Simulation summary

Crystal	Case	Theory	Remark	Change in the vacuum energy level from the adsorbate-free to the adsorbate-covered surface [eV]
amorphous HfO₂ with 6.7 OH groups/nm²	adsorbed atomic S, coverage 0.84 per nm²	r²SCAN on r²SCAN+rVV10 geometries	one small patch, and a learned potential made the glass; a bond of the surface opens	0.07
α-cristobalite SiO₂ (101) with silanol number αOH = 4.9 nm⁻² (single silanols)	adsorbed product of the step O-SnCl* + Sb(SiMe3)3 → O-Sn(Sb(SiMe3)2)* + SiMe3Cl (earlier: SnCl2 binds at O-H and loses Cl as HCl), coverage 0.61 per nm²	r²SCAN on r²SCAN+rVV10 geometries	the product may have lower forms	-0.36
hydroxylated alpha-phase Al₂O₃ (0001) with 15.3 × 10¹⁴ bridging OH groups per cm²	intact adsorbed W(NtBu)2(NMe2)2, coverage 0.73 per nm²	r²SCAN on r²SCAN+rVV10 geometries	-	-0.07
AlN(0001) surface with three F atoms per four surface Al atoms	intact adsorbed InMe3, coverage 1.00 per nm²	r²SCAN on r²SCAN+rVV10 geometries	the slab has an unscreened polarization field; partly dissociated, with a bond stretched by over 18%; at best metastable, as a reacted form is lower; a bond of the surface opens	-1.01
bare monoclinic ZrO2(-111)	intact adsorbed Sn(NMe2)4, coverage 0.75 per nm²	r²SCAN on r²SCAN+rVV10 geometries	-	-0.29
clean Si(111)(2×2), adatom–rest-atom model	reacted HBr (split into Br (on Si) and H (on Si)), coverage 0.65 per nm²	r²SCAN on r²SCAN+rVV10 geometries	the real surface's full reconstruction is left out; other products may be lower	0.13
clean Ge(100)-p(2×2) with buckled dimers	intact adsorbed TiCl4, coverage 0.78 per nm²	r²SCAN on r²SCAN+rVV10 geometries	-	0.49
amorphous Ta₂O₅ with 4.7 OH groups/nm²	adsorbed product of the step O-Ti(NMe2)3* + H2O → O-Ti(NMe2)2(OH)* + HNMe2 (earlier: Ti(NMe2)4 binds at O-H and loses NMe2 as HNMe2), coverage 0.79 per nm²	r²SCAN on r²SCAN+rVV10 geometries	one small patch, and a learned potential made the glass; the surface is metastable, as it has a lower form; the product may have lower forms	-0.04